gaseous Te(OEt)2, name: diethoxotellurium by ωB97X-D3(BJ) => zero point energy (ZPE) 3.857 eV
breaking of the Ge-O bond in a cluster model of GeO2, GeF3-OGe(OH)3, on reaction with H3PO4 in the aqueous phase, 3 further explicit waters, etchant at 1 mol/L, an alternative to the lowest path found, associative path by ωB97M-V/SMD//B3LYP-D4 (remark: this method missed its lab check; rough, as a constrained structure stands in for a saddle) => Gibbs free energy barrier at 25 °C (largest rise from the reactants or any preceding minimum) 52.7 kJ mol⁻¹
bare TiN(100), MoCl5 adsorbed on a full inhibitor layer of pivalic acid (bound by tBuCOOH → C5H9O2* + ½ H2; 3.9 per nm²), 1.78 nm² cell by transition-state theory on optB88-vdW//r2SCAN+rVV10 (remark: not checked against measurements; each molecule is taken to wait as the bound ion; the adsorbed precursor is ionized, so this holds only at about one per cell; the reference layer relaxed to a lower form; with estimated vibrations) => Arrhenius activation energy of molecular desorption at 400 °C 1.32 eV, common logarithm of k_des in s⁻¹ for the molecularly adsorbed species leaving intact at 250 °C 4.1, common logarithm of k_des in s⁻¹ for the molecularly adsorbed species leaving intact at 400 °C 7.0, common logarithm of k_des in s⁻¹ for the molecularly adsorbed species leaving intact at 550 °C 8.8
monoclinic HfO2, B substituting for Hf, net spin 1 μB at charge 0 and 0 μB at charge -1 by DD-r2SCAN (remark: it has rearranged away from the named sites; such barriers missed their lab check, and real ones can be far lower) => Eb,n (classical, CC diagram, q = 0 before capture) 2.08 eV